Calculations on a pair made of an O-site vacancy and an O-site vacancy in ferroelectric orthorhombic hafnium oxide (charge -1, spin 1/2, on the O site with 4 Hf at a mean 2.18 Å and the O site with 4 Hf at a mean 2.18 Å, about C1 symmetry, nucleus: Hf with 7 O at 2.03 to 2.26 Å, 3.48 Å from the atom with the most spin) with hybrid DFT (HSE06) (remark: hardly checked against measurements for such a metal; this charge is never the stable one; the electron may be partly the host's own; the orbital term is left out, and may be large; the isotropic part lacks core polarization) yield a ¹⁷⁷Hf HFC principal value Aii (lowest in magnitude) of 11.3 MHz, a ¹⁷⁷Hf A-tensor eigenvalue of intermediate magnitude of 12.1 MHz and a ¹⁷⁷Hf principal hyperfine coupling constant (largest in magnitude) of 12.9 MHz.